With LAK on r2SCAN geometries, we obtain for an O atom (neighbours Ga at 1.83 Å (which has 3 O), Zn at 1.88 Å (4 O), In at 2.08 Å (5 O); 3.28 Å from the defect) at an O vacancy (charge +1; the missing O was bonded to 2 Ga and 1 Zn; nearest metals Zn at 1.8 Å, Ga at 1.9 Å, Ga at 2.3 Å, Ga at 2.9 Å and Ga at 3.6 Å) in amorphous phase of In-Ga-Zn-O with 1:2:1 cation stoichiometry (remark: a learned potential made the glass; this form is never the stable one in HSE06) a s-projected atomic spin population (PAW sphere) of 0.007 electrons and a p-orbital spin population in the atom's PAW sphere of 0.047 electrons.
Calculations on Mo on an inner site of N in free-standing monolayer MoSi2N4 with dielectric-dependent range-separated hybrid r2SCAN (remark: such values missed their lab check) yield a (+1/0) charge transition level above the VBM of 0.49 eV, a (+1/0) charge transition level below the CBM of 2.36 eV, a position of the +1/0 defect transition level relative to E_vac of -5.54 eV, a (0/-1) charge transition level above the VBM of 2.24 eV, a (0/-1) charge transition level below the CBM of 0.61 eV and a position of the 0/-1 defect transition level relative to E_vac of -3.79 eV.
Calculations on an inhibitor layer of acetic acid (bound by AcOH + OH* → C2H3O2* + H2O) on amorphous WO3 with 4.1 OH per nm² (a model of tungsten's native oxide) (1.46 nm² cell) with optB88-vdW//r2SCAN+rVV10 (remark: r2SCAN+rVV10 missed its lab check on layers' densities and losses; one patch of a glass that a learned potential made) yield a reaction energy per additional molecule on increasing the coverage from 0 to 0.7 nm⁻² of -0.26 eV, a reaction energy per additional molecule on increasing the coverage from 0.7 to 1.4 nm⁻² of 0.00 eV, a reaction energy per additional molecule on increasing the coverage from 1.4 to 2 nm⁻² of -0.08 eV and a reaction energy per additional molecule on increasing the coverage from 2 to 2.7 nm⁻² of 0.08 eV.
With HSE06-D3(BJ)//r2SCAN+rVV10, we obtain for SiH2Cl2 adsorbed on Si0.5Ge0.5(100)-(2×1):H (1 H per dimer atom) (1.22 nm² periodic slab model) (remark: not checked against measurements; one random arrangement of the alloy) an E_ads of the molecule (negative = bound) of -0.45 eV.
Calculations on the gas-phase ion-pair formation e⁻ + Hf(NMe2)2(OH) → Hf(NMe2)(OH)⁺ + NMe2⁻ + e⁻ with B2GP-PLYP-D3(BJ)//ωB97X-D3(BJ) (remark: not checked against measurements) yield a thermodynamic threshold energy at 0 K of 9.34 eV.
With HSE06-D3(BJ)//r2SCAN+rVV10, we obtain for a neutral Mg atom on Ga's site in pristine GaN(10-10) surface with +3.0% strain applied in the surface plane (1.40 nm² simulation cell) (remark: r2SCAN+rVV10 missed its lab check; a carrier lies partly on the slab's underside; its electronic state is in doubt; may include the trapping of the dopant's carrier) an E_seg(6→surface), negative = favourable of -1.41 eV, an energy change on moving the atom from the sixth layer to the second layer of -0.34 eV, a 6th-to-3rd-layer segregation energy, negative when segregation is favoured of -0.61 eV and a segregation energy from layer 6 to layer 4, negative if favorable of -0.41 eV.
Calculations on HfO2:Al (Pca2₁, 6.25% cation-site substitution, 1.56% of O sites vacant for charge balance) ((001) film with εxx = εyy = 0% in the film plane, one Hf30Al2O63 SQS supercell, homogeneous reversal, former spacer layers carrying the polarization afterwards and former polar layers acting as spacers) with DFT-PBEsol (remark: not checked against measurements) yield a polarisation switching barrier of 45.5 meV per formula unit, a reaction energy of polarization switching, E_final − E_initial, without dopant rearrangement of 22.0 meV per formula unit and a c-axis spontaneous polarization, half the polarization change on switching of 44.3 μC cm⁻².
With DFT-r2SCAN, we obtain for a Ga atom (with a share of the trapped electrons; neighbours O at 1.86, 1.86 and 1.94 Å; nearest metal Ga at 2.46 Å; 3.51 Å from the defect) at an O vacancy holding one H (charge -1; as H on metal; the missing O was bonded to 2 In and 2 Zn; nearest metals In at 2.0 Å, Zn at 2.0 Å, In at 2.5 Å, Zn at 2.8 Å and Ga at 3.6 Å) in amorphous InGaZnO4 (remark: such values missed their lab check; a learned potential made the glass; it may ionize in a larger cell; metals trap two of the electrons, and in HSE06 such forms are almost never as stable as charge +1; the sign means little, as η is near 1) a ⁷¹Ga QCC (C_Q) of -18.9 MHz and an EFG asymmetry parameter η of 0.93.
With r2SCAN+rVV10, we obtain for a surface O atom (bonded to 3 Ti; 1.4 Å below the surface's top heavy atom; one of 6 alike) of clean (101) face of TiO2 in the anatase structure a minimum bond distance r_min(O–Ti) of 1.93 Å and a longest O–Ti bond of 2.03 Å.
With PBE0-D3(BJ), we obtain for the gas-phase reaction Hf(NiPr2)4 → Hf(NiPr2)3 + NiPr2 (remark: not checked against measurements; the functionals disagree widely) a bond-breaking enthalpy at 298 K of 342.4 kJ/mol and a reaction entropy at 298 K and 1 bar of 244 J/(mol K).
Calculations on an O vacancy near where Al2O3 meets the (0001) face of 4H-SiC (0.8 Å into the amorphous Al2O3 from interface 1, the Si face, (0001), of 4H-SiC against Al2O3, at a site bonded to 1 Al + 1 Si) with HISS (remark: one site in one model; includes a wider rearrangement of the stack; a lower structure may be missing; the same calculation in HSE06 missed its lab check) yield a U_eff (q = +1) of -0.17 eV.
With r2SCAN on r2SCAN+rVV10 geometries, we obtain for a surface O atom (bonded to H and Al, and to In of the adsorbate; level with the adsorbate-free surface's top heavy atom) beside intact adsorbed InMe3 on amorphous Al2O3 with 7.2 OH groups/nm² (adsorbed at an areal density of 0.90/nm²) (remark: one small patch, and a learned potential made the glass; the surface is metastable, as it has a lower form; at best metastable, as a reacted form is lower; a bond of the surface opens) a Bader charge on O in the ground state of -1.40 e and a Bader atomic charge q(O) in the core-hole final state, hole charge counted of -0.84 e.
Calculations on O-vacancy defect near the interface between Al2O3 and GaN(0001) (1.1 Å into amorphous Al2O3 from interface 2 (N face, (000-1), of GaN), site bonded to 3 Al) with DFT-HSE06 (remark: one site in one model; a nearby site is lower; a lower state of another sort isn't counted; a lower structure may be missing; this method missed its lab check) yield a defect transition level (+2/+1) above EV of GaN of 1.23 eV, a CTL (+2/+1) depth below the GaN CBM of 1.98 eV, a (+2/+1) charge transition level above the a-Al2O3 VBM of 2.55 eV and a trap level (+2/+1) below EC of a-Al2O3 of 2.89 eV.
With DD-RSH-CAM, we obtain for hydrogen at the arsenic position in zinc-blende GaAs (space group No. 216) (remark: a further charge may be stable) a most positive thermodynamically stable charge state of 2 e and a minimum stable charge q_min of -2 e.
With PBE0-D3(BJ), we obtain for the gas-phase reaction Rh(allyl)(CO)2 + NH3 → Rh(NH2)(CO)2 + propene a transition-state imaginary wavenumber (magnitude) of 784 cm-1, a RTS(N-H) for bond breaking of 1.477 Å, a RTS(Rh-C) for bond breaking of 3.474 Å, a C-H distance of the forming bond at the TS of 1.251 Å and a Rh-N distance of the forming bond at the TS of 2.055 Å.
With B2GP-PLYP-D3(BJ)//ωB97X-D3(BJ), we obtain for the gas-phase dissociative ionization e⁻ + W(iPr)Cl5 → WCl5⁺ + iPr + 2 e⁻ (remark: not checked against measurements) a thermodynamic threshold energy at 0 K of 9.43 eV.
With harmonic transition-state theory on rev-vdW-DF2, we obtain for Me-amd* + H2O* → HMe-amd* + OH* on the Rh(111) surface (HMe-amd: N,N'-dimethylacetamidine, Me-amd: N,N'-dimethylacetamidinate) (remark: this method missed its lab check on barriers) a log10 of the forward rate constant in s⁻¹ at 200 °C, per site at unit coverages of 9.1, a log10 of the forward rate constant in s⁻¹ at 300 °C, per site at unit coverages of 9.1, a log10 of the forward rate constant in s⁻¹ at 400 °C, per site at unit coverages of 9.2 and a base-10 logarithm of the per-site reverse rate constant in s⁻¹ at 300 °C and unit coverages of 12.4.
Calculations on the gas-phase dissociation AlMe2(iBu) → AlMe2 + iBu with r2SCAN-D4//ωB97X-D3(BJ) (remark: not checked against measurements) yield a D_0 of 3.06 eV.
With harmonic transition-state theory on RPBE//rev-vdW-DF2, we obtain for *CH2CHCO → *CHCHCO + *H over Ru(0001) a log10 of the forward rate constant in s⁻¹ at 200 °C of 11.5, a log10 of the forward rate constant in s⁻¹ at 300 °C of 11.8, a log10 of the forward rate constant in s⁻¹ at 400 °C of 12.0 and a base-10 logarithm of the per-site reverse rate constant in s⁻¹ at 300 °C and unit coverages of 8.2.
With ωB97M-V without VV10//ωB97X-D3(BJ), we obtain for gaseous RuCpMe(CO) (name: carbonyl(cyclopentadienyl)(methyl)ruthenium) (remark: not checked against measurements) a mean static electronic polarizability ⟨α⟩ of 17.4 Å3.
With r2SCAN-D4//ωB97X-D3(BJ), we obtain for dissociative electron attachment to gas-phase IrH(PF3) producing IrH⁻ and PF3 (remark: not checked against measurements; includes a large, rough spin-orbit shift) a thermodynamic threshold energy at 0 K of 1.21 eV.
With r2SCAN+rVV10, we obtain for Sn6/Mo(110) (adsorbed without reacting with the surface) (remark: this method missed its lab check; a larger cell may hold a lower, longer shape) an energy of the heaped or upright form less the flat-lying form of 1.22 eV.
Calculations on ThCr2Si2-type SrCo2Si2 (relaxed using the r2SCAN functional) with DFT-r2SCAN yield a Fermi velocity averaged over the Fermi surface of 5.48 ×10⁵ m/s.
Calculations on Hf0.5Zr0.5O2:Sb (Pca2₁, 12.5% cation-site substitution, 3.12% of O sites vacant for charge balance) (no applied stress, one SQS realization with cell contents Hf14Zr14Sb4O62) with DFT-PBEsol (remark: not checked against measurements) yield a mean electronic dielectric constant of 5.57.